Simulation summary

r²SCAN predicts that HfPtSn (space group F-43m, #216) has a density of 12.80 g/cm³ and a cohesive energy of 6.19 eV/atom. r2SCAN+rVV10 gives Ba3HgTe3 (space group P4/nmm, #129) a density of 5.85 g/cm³, an energy above competing phases of 51 meV/atom and a cohesive energy of 3.89 eV/atom. r²SCAN gives ErPt (space group Pnma, #62) (without spin polarization) a density of 14.21 g/cm³ and a states at Fermi level of 0.518 per eV per atom. r²SCAN gives AgH3Zr2 (space group P4/nmm, #129) a density of 6.99 g/cm³, an energy above competing phases of 30 meV/atom, a cohesive energy of 4.01 eV/atom and a states at Fermi level of 0.33 per eV per atom. r2SCAN+rVV10 predicts that InAsSe3 (space group R3m) has a density of 5.85 g/cm³ and a cohesive energy of 3.14 eV/atom. Measurements on CeN (Fm-3m) find a density of 7.89 g/cm³ and a cohesive energy of 293 kcal/mol (six-coordinate structure). r²SCAN gives NaCl-type cerium nitride a density of 7.81 g/cm³, an energy above competing phases of -163 meV/atom, a cohesive energy of 6.08 eV/atom and a states at Fermi level of 0.88 per eV per atom. r2SCAN+rVV10 predicts that La3Sb5Sc (space group P63/mcm, #193) has a density of 6.92 g/cm³, an energy above competing phases of -1 meV/atom, a cohesive energy of 4.69 eV/atom and a states at Fermi level of 0.29 per eV per atom. r²SCAN gives Os2ScZr (space group Fm-3m, #225) a density of 12.67 g/cm³, a cohesive energy of 7.04 eV/atom and a states at Fermi level of 0.495 per eV per atom.